| Crystal | Space group | System | Method | Remark | Result |
|---|---|---|---|---|---|
| monoclinic zirconia | - | defect pair of Al at the Zr position and N at the O position, charge +3, spin 1/2, on the O site with 3 Zr at a mean 2.09 Å, about C1 symmetry, nucleus: O with 1 N at 1.35 Å and 2 Zr at 2.19 to 2.31 Å, 1.35 Å from the atom with the most spin | HSE | - | oxygen-17 hyperfine interaction tensor eigenvalue closest to zero 8.51 MHz; principal component of A(¹⁷O) with the second-largest magnitude 10.9 MHz; ¹⁷O principal hyperfine coupling constant (largest in magnitude) -52.7 MHz; core-polarisation term of the isotropic ¹⁷O HFCC 14.5 MHz |
| a Si vacancy near the interface of Si2N2O on Si(001) | - | 0.9 Å into the Si from interface 2, at a site bonded to 1 N + 1 O + 2 Si | HSE | one site in one model; one charge is only metastable; includes a wider rearrangement of the stack; the carrier is trapped on other atoms nearby; this method missed its lab check | thermodynamic transition level ε(-1/-2) relative to the Si valence band maximum 1.35 eV; EC − Et (-1/-2, Si) -0.23 eV; E(-1/-2) − EV, with EV of amorphous Si2N2O 3.14 eV; (-1/-2) charge transition level below the CBM of amorphous Si2N2O 1.87 eV |
| amorphous-phase InGaZnO4 | - | Zn atom (with a share of the trapped electrons; neighbours O at 1.99, 2.00 and 2.02 Å; nearest metal Ga at 2.44 Å; 1.86 Å from the defect) at an O vacancy with one H 3.4 Å away (charge -1; as H on metal; the missing O was bonded to 3 In and 1 Ga; the metals nearest to the vacant site are Ga at 1.5 Å, Zn at 1.9 Å, Ga at 2.2 Å, Zn at 3.2 Å and Ga at 3.3 Å) | r²SCAN | a learned potential made the glass; metals trap two of the electrons, and in HSE06 such forms are almost never as stable as charge +1 | number of s electrons gained within the atom's sphere on introducing the defect 0.08 |
| Li+Si co-substituted GaN in the zinc blende structure (cation site fractions: Li 4.17%, Si 8.33%) | - | fully relaxed, single Ga42Si4Li2N48 SQS | r2SCAN+rVV10 | not checked against measurements | unit-cell parameter a 4.462 Å |
| calcium fluoride | Fm-3m | diffusion of the Cd(Ca)-V(Ca) complex, path: the lowest for long-range travel, charge -2 | HSE | a rival form or path lies close; not checked against measurements | activation volume for migration (positive when the barrier increases with pressure) 12.0 Å^3; dE_m/dε for in-plane biaxial strain, (001) plane (ε > 0 in tension, min. over orientations) -165 meV/%; strain derivative of the migration barrier for biaxial strain in the (001) plane (tensile positive), maximum over orientations 0 meV/%; lowest (signed) strain coefficient of the migration energy among orientations, under uniaxial tension along [110] -66 meV/%; (∂Em/∂ε)_max over orientations, uniaxial stress along [110], tension positive 66 meV/% |
| amorphous In-Zn oxide (In:Zn = 1:5) | - | Zn atom (bonded to 4 O at 1.93 to 2.07 Å), defect-free, quenched sample 6 | HSE06 on r2SCAN geometries | such values missed their lab check; a learned potential made the glass; the sign means little, as η is near 1 | ⁶⁷Zn quadrupole coupling C_Q (eQV_zz/h) -21.8 MHz |
| beta-Si3N4 | P63/m | C on Si's site next to Ti on Si's site, net spin 1 μB at charge -1 and 0 μB at charge -2, in a metastable form at charge -2 | HSE | it has rearranged away from the named sites | mass-weighted displacement ΔQ between charge states -1 and -2 5.32 amu^½ Å; max. atomic displacement, -1/-2 0.62 Å |
| monoclinic gallium oxide | - | defect pair of Fe at the Ga position and Ge at the Ga position, charge 0, spin 2, on the Ga site with 4 O at a mean 1.84 Å and the Ga site with 6 O at a mean 2.00 Å, about C1 symmetry, nucleus: O with 3 Ga at 1.85 to 2.06 Å and 1 Fe at 2.09 Å, 2.09 Å from the atom with the most spin, mean of 2 alike | r2SCAN on HSE06 geometries | the sign means little, as η is near 1 | ¹⁷O CQ 3.09 MHz |